Task: estimate the GGA-PBE result for a MgCd2S2Se(11-20) slab [P3m1, no. 156] (4.2 Å slab).
Answer: EA 3.75 eV

Q: What does DFT-LDA give for a free-standing 2D crystal of MoSeTe [P-3m1, no. 164] (2L)?
A: The EA is 4.65 eV.

Q: What does PBE+D3(BJ) give for a free-standing 2D crystal of HfSnS4 [C2/m, no. 12] (3L)?
A: The EA is 6.28 eV.

Task: estimate the HSE06@PBE result for the (11-20) surface of HfSiC2 [R3m] (6.6 Å film).
Answer: EA 2.61 eV